First-principles data

PbZn3SSe3 (space group Cm) by GLLB-SC => hole mass (harmonic mean over directions) 0.733 m_e
KBe4As3 (space group P4/mmm) by DFT (r2SCAN) => calculated smallest direct gap 1.255 eV